formula & symmetry & theory & result \\
\hline
Pd$_{8}$Sn$_{2}$S & Immm, orthorhombic & DFT-r2SCAN & Fermi-level density of states g(E$_{F}$) in the presence of SOC 0.31 per eV per atom \\
TaW & P$\bar{1}$, triclinic & DFT-r2SCAN & Fermi-level density of states g(E$_{F}$) in the presence of SOC 0.76 per eV per atom; SOC-corrected cohesive energy 7.62 eV per atom \\
PtCuAu2 & R3m & DFT-r2SCAN & Fermi-level density of states g(E$_{F}$) in the presence of SOC 0.37 per eV per atom \\
Sc$_{6}$Au$_{5}$Sn & Immm, orthorhombic & DFT-r2SCAN & Fermi-level density of states g(E$_{F}$) in the presence of SOC 0.64 per eV per atom \\
ScHfSi$_{4}$ & Amm2, orthorhombic & DFT-r2SCAN & Fermi-level density of states g(E$_{F}$) in the presence of SOC 0.25 per eV per atom; SOC-corrected cohesive energy 5.32 eV per atom \\
FeSb & Pmma, orthorhombic & r²SCAN+rVV10 & Fermi-level density of states g(E$_{F}$) in the presence of SOC 0.47 per eV per atom \\
Cr$_{2}$ZrTaO$_{8}$ & Cmmm, orthorhombic & r²SCAN+U & Fermi-level density of states g(E$_{F}$) in the presence of SOC 0.26 per eV per atom \\
SrBiAs & P21/m & r²SCAN+rVV10 & Fermi-level density of states g(E$_{F}$) in the presence of SOC 0.39 per eV per atom \\